DFT results

clean (010) surface of β-Ga2O3, surface Ga atom (bonded to 3 O, and to O of the adsorbate; 0.2 Å below the adsorbate-free surface's top heavy atom) beside intact adsorbed MeOH, coverage 0.73 per nm² | r²SCAN+rVV10 (remark: the surface is metastable, as it has a lower form) | shortest Ga-O bond distance 1.76 Å | longest Ga–O bond 1.86 Å | distance from surface Ga to the bonded O atom of the adsorbate 1.95 Å
am-InGaZnO4 with a surface OH concentration of 6.9 per nm², surface Ga atom (bonded to 4 O, and to O of the adsorbate; 2.2 Å below the adsorbate-free surface's top heavy atom) beside the adsorbed product of the step O-HfCl3* + H2O → O-HfCl2(OH)* + HCl (earlier: HfCl4 binds at O-H and loses Cl as HCl), coverage 0.86 per nm² | r²SCAN+rVV10 (remark: one small patch, and a learned potential made the glass; the surface is metastable, as it has a lower form; the product may have lower forms) | shortest Ga-O bond distance 1.88 Å | longest Ga–O bond 2.00 Å | distance from surface Ga to the bonded O atom of the adsorbate 1.97 Å